First-principles data

AlB3Sb3As (space group Pm, no. 6) / optB88-vdW / enthalpy of formation: 0.32 eV/atom
YPd2Si2 (space group I4/mmm, no. 139) / DFT-PBEsol / density of states within about 0.2 eV of the Fermi energy: 0.498 states/eV per atom / polycrystalline shear modulus in the Voigt-Reuss-Hill approximation: 58.34 GPa / modulus of elasticity (Hill average): 154.3 GPa / second-order elastic constant C11: 212.0 GPa / second-order elastic constant C12: 77.22 GPa / second-order elastic constant C13: 127.9 GPa
Ni3Ga2Al (space group P4/mmm, no. 123) / DFT-PBEsol / room-temperature resistivity: 9.3 μΩ cm
Ag5Sn (space group R32, no. 155) / DFT-r2SCAN / mass per unit volume: 9.987 g/cm³ / mean nearest-neighbour (NN) spacing: 2.941 Å / unit cell dimension a: 5.114 Å / c-axis lattice parameter: 14.49 Å / Ag–neighbour distance averaged over the 12 closest atoms: 2.954 Å
Ba2GaVO6 (space group Fm-3m) / DFT-PBEsol / softest optical mode frequency at q = 0 (negative if unstable): 134.8 cm^-1 / average electronic part of the relative permittivity: 6.499 / orientationally averaged refractive index in the long-wavelength limit: 2.549 / birefringence Δn (ne − no): 0.000
Ti4W (space group I4/m, no. 87) / DFT-HSE06 / softest optical mode frequency at q = 0 (negative if unstable): 62.72 cm^-1
Ga3AlP2As2 (space group P3m1, no. 156) / DFT-r2SCAN / mean atomic volume: 21.5 A^3/atom
PdPtSb2 (space group P-3m1, no. 164) / HISS / density of states within about 0.2 eV of the Fermi energy: 0.379 states/eV per atom